First-principles data

We ran r²SCAN on the (02-21) surface of Zr4W3Re5 (space group R-3m) and found that its E_vac − EF is 3.05 eV. We ran r²SCAN on the WMoOsB (010) surface (space group #36) and found that its E_vac − EF is 5.03 eV.